First-principles data

trimolybdenum silicide (Pm$\bar{3}$n, #223), sulfur trapped by the silicon vacancy, S at a site neighboring 12 Mo
functional: RPBE on rescaled r2SCAN geometries
remark: not checked against measurements
binding energy of interstitial sulfur to the vacancy excluding ZPE (positive for attraction): 6.29 eV
S–vacancy binding energy (relative to interstitial S, positive for attraction, with r2SCAN ZPE correction): 6.33 eV